Calculated properties

r²SCAN predicts that V3CaSb4 in Fmmm has a maximum sphere-projected spin moment of 1.75 μB.

r²SCAN+U+rVV10 gives CdCl2-type NiI2 a pressure derivative of the band gap of -52.7 meV/GPa, a calculated band gap volume deformation potential of 1.08 eV, a calculated direct-gap volume deformation potential a_V of 0.25 eV, a relative change in magnetic moment per unit volumetric strain, (dM/M)/(dV/V) of 0.10 and a bulk modulus under hydrostatic loading of 20.5 GPa. In experiments on NiI2 (R-3m), the pressure slope of the gap is -62 meV/GPa (single crystal, 298 K, charge-transfer gap, linear fit under pressure, near-IR absorption edge) and the bulk modulus is 27.7 GPa.

HSE predicts that SnCaBa in P-62m has a calculated band gap of 0.00 eV.

r²SCAN + SOC predicts that SnZrCrO6 in P4_2nm has a magnetocrystalline anisotropy energy per unit volume of 0.080 MJ/m³ and a MCA energy of 0.051 meV per magnetic atom.

r²SCAN+U gives Na2NiO2 in Cmc21 an electron DOS mass m_de of 11 m₀, an effective conduction band density of states (300 K) of 9.3e+20 cm⁻³, an energy separation to the next conduction band of 0.00 eV, a hole effective mass of 3.6 m₀, a density of states effective mass of holes of 14 m₀ and an effective density of states for holes at room temperature of 1.4e+21 cm⁻³.

r²SCAN+rVV10 predicts that Hf3CrTe8 in R-3m has an occupied Te 5p band centre relative to E_F of -2.38 eV.

r²SCAN+rVV10 gives Sn2BiAgSe4 in P2/m an EFG tensor eigenvalue V_zz for Ag of -0.40 ×10²¹ V/m², an EFG asymmetry parameter η at the Ag site of 0.98, an EFG tensor eigenvalue V_zz for Bi of -8.07 ×10²¹ V/m², an EFG asymmetry parameter η at the Bi site of 0.29, an absolute value of the nuclear quadrupole coupling constant of bismuth of 82.3 MHz and a highest zero-field quadrupole resonance frequency of the Bi nuclei of 13.6 MHz.

r²SCAN shifted to the HSE06 gap gives PdCuO2 in Pmna a threshold energy for direct absorption of 1 per micrometer of 3.14 eV, a calculated E_onset − E_g of 0.22 eV, a threshold energy for direct absorption of 10 per micrometer of 3.16 eV, a direct absorption coefficient at 589 nm of 0.00 per μm and an ideal solar cell efficiency for a 0.5 μm thick absorber with direct absorption only of 2.9 %.

r²SCAN predicts that Ni3MgCa2As4 in P-4m2 has an ω_p of 3.36 eV, a Fermi velocity v_F (rms) of 4.73 ×10⁵ m/s, a ρ_0 × λ of 21.2 ×10⁻¹⁶ Ω m², a lowest free-carrier plasma energy of 2.20 eV, a largest principal plasma frequency of 3.80 eV and an electrical resistivity times electron mean free path (ρ·λ) for transport along the best axis of 16.7 ×10⁻¹⁶ Ω m².

r²SCAN predicts that ZnIrFeNb in F-43m has a density of 11.7 g/cm3.

r²SCAN predicts that Y4GePSe2 in P2/m has an incompressibility of 79 GPa.

r²SCAN gives Tl2SnF4 in P21/m an effective mass of electrons of 0.89 m₀.